Calculated properties

## zinc-blende boron nitride, substitutional C on the B site neighboring substitutional Si on the B site (CB–SiB), charge +1, spin 1/2, about Cs symmetry, nucleus: B with 4 N at 1.54 to 1.60 Å, 2.59 Å from the atom with the most spin, mean of 2 alike
r²SCAN on HSE06 geometries results
remark: this charge is never the stable one; in a test radical the isotropic part was over 25% off the all-electron value
isotropic component of the boron-11 hyperfine interaction: 6.28 MHz
¹¹B anisotropic hyperfine constant b (A∥ = a + 2b): 1.31 MHz